Computed values

Formula, Case, Theory, Remark, Result
F⁻-mediated splitting of GeCl3-OGeH3 (GeO2 model cluster) at its Ge–O bond under aqueous conditions, "3 additional explicit water molecules, 1 M etchant, associative mechanism", LC-ωPBE-D3(BJ)/SMD//B3LYP-D4, "this method missed its lab check; in ωB97M-V/SMD it lies below a neighboring minimum, so is no barrier from that side", "Gibbs energy of the first transition state relative to the separated reactants (Ge-F forms, 25 °C) 44.2 kJ/mol"
the aqueous cleavage of the Si-H bond of SiH(SiH3)2-H (a cluster model of silicon) by HF with acetic acid, "3 further explicit waters, etchant at 1 mol/L, its parts already together, associative path", ωB97M-V/SMD//B3LYP-D4, "this method missed its lab check; in ωB97M-V/SMD it lies below a neighboring minimum, so is no barrier from that side", "Gibbs energy of the first transition state relative to the separated reactants (Si-F forms and 3 H transfers, 25 °C) 81.0 kJ/mol; Gibbs energy of the second transition state relative to the separated reactants (Si-H breaks and 2 H transfers, 25 °C) 80.7 kJ/mol"
wet chemical oxidation of the Ge-Si bond in SiGe (cluster model GeH(SiH3)(OH)-SiH3) by HO2⁻ in water, "stepwise oxidative pathway, 1 M etchant, 3 added explicit waters", PBE0-D3(BJ)/SMD//B3LYP-D4, this method missed its lab check; the vibrations don't confirm a saddle, "Gibbs energy of the first transition state relative to the separated reactants (Si-O forms, 25 °C) 26.9 kJ/mol"
F⁻ attack on SiH3–OSiH3 (molecular model of hydrogen silsesquioxane) in water with cleavage of the Si–O bond, "3 additional explicit water molecules, 1 M etchant, associative mechanism", ωB97M-V/C-PCM//B3LYP-D4, "this method missed its lab check; no saddle was found, so a constrained structure stands in for it", "Gibbs energy of the first transition state relative to the separated reactants (Si-F forms, 25 °C) 60.1 kJ/mol; Gibbs energy of the second transition state relative to the separated reactants (Si-O breaks, 25 °C) 67.0 kJ/mol"
Si-O bond breaking by OH⁻(aq) in a cluster model of hydrogen silsesquioxane (SiH3-OSiH3), "3 additional explicit water molecules, 1 M etchant, associative mechanism", r2SCAN-D4/SMD//B3LYP-D4, "this method missed its lab check; in ωB97M-V/SMD it lies below a neighboring minimum, so is no barrier from that side", "Gibbs energy of the first transition state relative to the separated reactants (Si-O forms and H transfer, 25 °C) 28.4 kJ/mol"
Ge–O bond cleavage in GeH3-OH by HF with H3O⁺ in aqueous solution, "3 extra explicit H2O, [preassociated etchant] = 1 M, associative mechanism", LC-ωPBE-D3(BJ)/SMD//B3LYP-D4, "this method missed its lab check; in ωB97M-V/SMD it lies below a neighboring minimum, so is no barrier from that side", "Gibbs energy of the first transition state relative to the separated reactants (Ge-F forms and H transfer, 25 °C) 16.8 kJ/mol"
"aqueous cleavage of the Si-O bond of SiH-O at a corner of the cage Si4O6, whose other corners bear H (a cluster model of hydrogen silsesquioxane) by HF2⁻", "3 additional explicit water molecules, 1 M etchant, associative mechanism", LC-ωPBE-D3(BJ)/SMD//B3LYP-D4, "this method missed its lab check; no saddle was found, so a constrained structure stands in for it", "Gibbs energy of the first transition state relative to the separated reactants (Si-F forms, 25 °C) 34.2 kJ/mol"
the aqueous oxidation of the Si-Si bond of SiH-Si under the dimer of a nine-atom cage cut from Si(100) and capped with H (a cluster model of silicon) by H2O2, "3 further explicit waters, etchant at 1 mol/L, multistep oxidation", ωB97M-V/C-PCM//B3LYP-D4, "this method missed its lab check; in ωB97M-V/SMD it lies below a neighboring minimum, so is no barrier from that side", "Gibbs energy of the first transition state relative to the separated reactants (Si-O forms and 2 H transfers, 25 °C) 103.0 kJ/mol"
the aqueous cleavage of the Si-H bond of SiH2F-H by OH⁻, "3 further explicit waters, etchant at 1 mol/L, associative path", DLPNO-CCSD(T)/CBS//B3LYP-D4 plus ωB97M-V/SMD solvation, "this method missed its lab check; no saddle was found, so a constrained structure stands in for it; in ωB97M-V/SMD it lies below a neighboring minimum, so is no barrier from that side", "Gibbs energy of the first transition state relative to the separated reactants (Si-O forms and H transfer, 25 °C) 31.4 kJ/mol"
aqueous Si-Ge scission with HF2⁻ as the etching species (SiHF2-GeH3 cluster for SiGe), "3 additional explicit water molecules, 1 M etchant, associative mechanism", LC-ωPBE-D3(BJ)/SMD//B3LYP-D4, "this method missed its lab check; in ωB97M-V/SMD it lies below a neighboring minimum, so is no barrier from that side", "Gibbs energy of the first transition state relative to the separated reactants (Si-F forms, 25 °C) 24.0 kJ/mol; Gibbs energy of the fourth transition state relative to the separated reactants (H transfer, 25 °C) 12.5 kJ/mol"
aqueous Ge-Sn oxidation by CH3CO3H (GeSn cluster model: GeF3-SnH3), "stepwise oxidative pathway, 1 M etchant, 3 added explicit waters", ωB97M-V/C-PCM//B3LYP-D4, "this method missed its lab check; no saddle was found, so a constrained structure stands in for it", "Gibbs energy of the first transition state relative to the separated reactants (Sn-O forms, 25 °C) 37.9 kJ/mol"
Ge–Ge scission by F⁻ in aqueous media (germanium modeled as the GeF3–GeH3 cluster), "3 additional explicit water molecules, 1 M etchant, associative mechanism", r2SCAN-D4/SMD//B3LYP-D4, "this method missed its lab check; no saddle was found, so a constrained structure stands in for it; in ωB97M-V/SMD it lies below a neighboring minimum, so is no barrier from that side", "Gibbs energy of the first transition state relative to the separated reactants (Ge-F forms, 25 °C) 30.5 kJ/mol"
F⁻-induced Si–Si bond scission in the silicon model cluster Si(SiH3)F2–SiH3 in water, "3 additional explicit water molecules, 1 M etchant, associative mechanism", PBE0-D3(BJ)/SMD//B3LYP-D4, "this method missed its lab check; no saddle was found, so a constrained structure stands in for it; in ωB97M-V/SMD it lies below a neighboring minimum, so is no barrier from that side", "Gibbs energy of the first transition state relative to the separated reactants (Si-F forms, 25 °C) 32.2 kJ/mol"
aqueous-phase reaction of HCl with Si(SiH3)F2-SiH3 (Si cluster model) that breaks the Si-Si bond, "3 extra explicit H2O, [preassociated etchant] = 1 M, associative mechanism", ωB97M-V/SMD//B3LYP-D4, "this method missed its lab check; in ωB97M-V/SMD it lies below a neighboring minimum, so is no barrier from that side", "Gibbs energy of the first transition state relative to the separated reactants (Si-Cl forms and H transfer, 25 °C) 17.6 kJ/mol"
aqueous Hf-O scission with HF2⁻ as the etching species (Hf(OH)3-OHf(OH)3 cluster for HfO2), "no further explicit waters, etchant at 1 mol/L, a path on which the metal first binds the new group", r2SCAN-D4/SMD//B3LYP-D4, "this method missed its lab check; in ωB97M-V/SMD it lies below a neighboring minimum, so is no barrier from that side; includes the metal's uptake of water; the metal may hold too few waters; with so few waters the separated reactants lie too high, so the etchant seems too reactive; forms with a further bridge, which can be much lower, were left out", "Gibbs energy of the first transition state relative to the separated reactants (Hf-F forms and H transfer, 25 °C) -5.0 kJ/mol"
oxidation by aqueous H2O2 of the Ge–H bond in SiGe modeled as a GeH(SiH3)F–H cluster, "stepwise oxidative pathway, 1 M etchant, 3 added explicit waters", ωB97M-V/SMD//B3LYP-D4, "this method missed its lab check; in ωB97M-V/SMD it lies below a neighboring minimum, so is no barrier from that side", "Gibbs energy of the first transition state relative to the separated reactants (Ge-O forms and 2 H transfers, 25 °C) 64.1 kJ/mol"